An O atom (bonded to 1 Ga and 2 Zn at 1.87 to 1.96 Å) in non-crystalline Ga-Zn oxide of metal composition Ga:Zn = 2:1 (undefected host, quenched structure no. 8) was studied in r²SCAN with semicore states (remark: such values missed their lab check; a learned potential made the glass; the sign means little, as η is near 1), where its nuclear quadrupole coupling constant C_Q of ¹⁷O equals -3.82 MHz.

An O atom (bonded to 2 In and 1 Ga; 2.79 Å from the defect) at an O vacancy holding two H (charge +2; as one H on metal and a hydroxyl; the missing O was bonded to 1 In, 1 Ga and 1 Zn; nearest metals Zn at 1.9 Å, Ga at 1.9 Å, In at 2.3 Å, Ga at 3.3 Å and In at 3.7 Å) in amorphous In-Ga-Zn oxide (In:Ga:Zn = 3:2:1) was studied in HSE06 on r²SCAN geometries (remark: such values missed their lab check; a learned potential made the glass), where its nuclear quadrupole coupling constant C_Q of ¹⁷O equals 5.29 MHz.